{"formula": "TiRh4Al5", "sg": "P4/mmm", "case": "(110) surface, 6.3 Å film", "xc": "HSE", "work function φ [eV]": 4.51}
{"formula": "Hf2PdCu", "sg": "P4/mmm", "case": "(110) surface, 4.6 Å film", "xc": "r²SCAN", "work function φ [eV]": 4.00}
{"formula": "AgCrSrTe3", "sg": "P2_1/m", "case": "(0 0 1) slab, thickness t = 9.4 Å", "xc": "r²SCAN", "remark": "doubtful", "work function φ [eV]": 5.24}
{"formula": "CoTi4", "sg": "I4/m", "case": "(1 0 0) slab, thickness t = 14.0 Å", "xc": "BEEF-vdW", "work function φ [eV]": 3.79}
{"formula": "Co3Fe2Mn", "sg": "Cmmm", "case": "(1 0 0) slab, thickness t = 8.3 Å", "xc": "GGA-PBEsol", "work function φ [eV]": 4.15}
{"formula": "MgSr2Zn", "sg": "R3m", "case": "(11-20) slab, thickness t = 9.5 Å", "xc": "GGA-PBEsol", "work function φ [eV]": 2.96}
{"formula": "AlNb2V3", "sg": "P6_3/mmc", "case": "(10-10) slab, thickness t = 4.2 Å", "xc": "GGA-PBEsol", "work function φ [eV]": 3.67}
{"formula": "CoPdPtV", "sg": "I-4m2", "case": "(1 0 0) slab, thickness t = 9.3 Å", "xc": "GGA-PBEsol", "remark": "doubtful", "work function φ [eV]": 4.79}
{"formula": "CoPt2Cu2", "sg": "R-3m", "case": "(10-11) surface, 9.2 Å film", "xc": "r²SCAN", "work function φ [eV]": 4.96}
{"formula": "CaGe2PdPt", "sg": "I-4m2", "case": "(1 0 0) slab, thickness t = 4.3 Å", "xc": "HSE", "work function φ [eV]": 3.95}
{"formula": "Hf2Se3", "sg": "C2/c", "case": "(010) surface, 22.3 Å film", "xc": "HSE", "work function φ [eV]": 3.91}
{"formula": "Sr2Ag", "sg": "C2/m", "case": "(001) surface, 15.0 Å film", "xc": "r²SCAN", "work function φ [eV]": 2.53}